Computed values

When Li_{Al} (site 1 of 3) in orthorhombic MnAl6 (substitution level 1/24) is calculated with PET-OMAD-S (machine-learned potential), the ΔE_sub is 0.45 eV. When the (110) facet of NbRuCu intermetallic (I4mm) (d_slab = 11.4 Å) is calculated with BEEF-vdW, the WF is 4.75 eV. When Na_{Ta} in tantalum sulfide (TaS2) (R-3m) (substitution level 1/8) is calculated with rev-vdW-DF2, the D(E) averaged from about 0.4 eV below to about 0.4 eV above EF is 0.406 states/eV per atom. We ran r2SCAN meta-GGA on Cs2In2As2O (C2/m) and found that its length of lattice vector a is 13.21 Å, its unit-cell edge length b is 4.364 Å and its lattice parameter c is 8.535 Å. We ran DFT (PBEsol) on Mn4GaAl5 (C2/m) (remark: without LO-TO splitting) and found that its top zone-centre optical mode is 382 cm-1. We ran DFT-LDA on neutral V_{H} (next to 6 H and 3 Lu) in trigonal LuH3 (simulation box of 24 atoms) (remark: doubtful) and found that its net spin magnetic moment per cell is 0.119 μB and its highest spin moment of any atom is 0.019 μB. When the (100) facet of titanium platinum nickel germanide (Ti3Pt2NiGe3) (Imm2) (d_slab = 8.2 Å) is calculated with HSE06 hybrid DFT, the electron affinity χ is 4.02 eV. We ran r2SCAN meta-GGA on Zr4SnSiGe2 (Cm) and found that its V/N is 19.5 Å³ per atom.